First-principles data

Pt2LaMg2(100) surface (I4/mmm), 10.2 Å slab by N12 (remark: doubtful: it includes the strain energy of another functional's geometry) → specific surface energy 1.17 J m-2
Al2Cu3Ag2(001) surface (C2/m), 6.9 Å slab by vdW-DF2 (remark: doubtful: it includes the strain energy of another functional's geometry) → specific surface energy 0.61 J m-2
TlPdGd(10-10) surface (P-62m), 13.3 Å slab by r²SCAN → specific surface energy 1.20 J m-2
IrMgP(100) surface (Pnma), 9.5 Å slab by HSE (remark: doubtful: it includes the strain energy of another functional's geometry) → specific surface energy 1.36 J m-2
Zr6Fe7 (R-3m), (10-11) surface, 8.5 Å film by r²SCAN (remark: doubtful: it includes the strain energy of another functional's geometry) → specific surface energy 2.12 J m-2
AgHS(110) surface (Ama2), 4.3 Å slab by HSE → specific surface energy 0.06 J m-2
Ni2MgSi2(100) surface (I4/mmm), 7.6 Å slab by GGA-PBEsol → specific surface energy 1.52 J m-2
BiSrCsBr6(11-20) surface (P312), 15.3 Å slab by HSE (remark: doubtful: it includes the strain energy of another functional's geometry) → specific surface energy 0.17 J m-2
Zr5HfN5(100) surface (C2/m), 9.6 Å slab by GGA-PBEsol → specific surface energy 3.09 J m-2
SnPb4Se2Te3(010) surface (Imm2), 6.3 Å slab by MACE-MPA-0 (machine-learned potential) → specific surface energy 0.08 J m-2
Ga6Au3Sr2(10-10) surface (P-62m), 20.3 Å slab by MACE-MPA-0 (machine-learned potential) → specific surface energy 0.71 J m-2
ScAgF4 (P21/c), (010) surface, 10.3 Å film by LDA (remark: doubtful: it includes the strain energy of another functional's geometry) → specific surface energy 0.81 J m-2
Al2InB2As5(11-20) surface (R3m), 3.8 Å slab by HISS (remark: doubtful: it includes the strain energy of another functional's geometry) → specific surface energy 0.40 J m-2
Mn4Co3Ni (P4/mmm), (110) surface, 8.0 Å film by r2SCAN+rVV10 (remark: doubtful: it includes the strain energy of another functional's geometry) → specific surface energy 2.66 J m-2
Sr6Sb3O2(101) surface (I4/mmm), 14.6 Å slab by HSE (remark: doubtful: it includes the strain energy of another functional's geometry) → specific surface energy 0.52 J m-2
BiF3 (bismuth fluoride) (Pnma), (100) slab, 6.5 Å slab by vdW-DF3-opt1 (remark: doubtful: it includes the strain energy of another functional's geometry) → specific surface energy 0.70 J m-2
SnS (tin(II) sulfide) (I4/m), (110) slab, 11.8 Å slab by LDA (remark: doubtful: it includes the strain energy of another functional's geometry) → specific surface energy 0.20 J m-2
Al5Rh6Hf(010) surface (Cmmm), 18.9 Å slab by HSE (remark: doubtful: it includes the strain energy of another functional's geometry) → specific surface energy 1.90 J m-2
Mo4W2TaTi2(001) surface (C2/m), 13.4 Å slab by HSE (remark: doubtful: it includes the strain energy of another functional's geometry) → specific surface energy 2.81 J m-2
TiWC2(10-10) surface (P31m), 5.9 Å slab by TM (remark: doubtful: it includes the strain energy of another functional's geometry) → specific surface energy 2.55 J m-2
CaMg2Zn9 (C2/m), (100) surface, 4.2 Å film by GGA-PBEsol → specific surface energy 1.07 J m-2
MgAg3Zn3 (P63/m), (10-10) surface, 13.0 Å film by optPBE-vdW (remark: doubtful: it includes the strain energy of another functional's geometry) → specific surface energy 0.91 J m-2
Sc5RuPd4 (P4/mmm), (110) surface, 9.1 Å film by PET-OMat-S (machine-learned potential) → specific surface energy 1.26 J m-2
VPd (P4/nmm), (001) surface, 5.9 Å film by BEEF-vdW → specific surface energy 1.44 J m-2
UPdIn (P-62m), (10-10) surface, 12.4 Å film by LDA → specific surface energy 1.68 J m-2
Ba4SiCl4(010) surface (C2/m), 9.3 Å slab by r2SCAN+D3(BJ)-ATM → specific surface energy 0.48 J m-2
PbHfO3 (P21/m), (010) surface, 6.9 Å film by PET-MAD-S 1.6 (machine-learned potential) → specific surface energy 0.89 J m-2
Ir5Fe4V4(100) surface (I4/m), 4.7 Å slab by r²SCAN (remark: doubtful) → specific surface energy 2.46 J m-2
ordered Ga0.2Al0.8Sb(100) surface (I-4m2), 6.5 Å slab by HSE → specific surface energy 0.64 J m-2
SnNi2U(110) surface (Fm-3m), 4.5 Å slab by GGA-PBEsol → specific surface energy 1.54 J m-2
AuBi2Te (R-3m), (11-20) surface, 8.3 Å film by GGA-PBEsol → specific surface energy 0.56 J m-2
SiN2(110) surface (Pa-3), 4.7 Å slab by non-SCC DFTB (tight binding) → specific surface energy 0.25 J m-2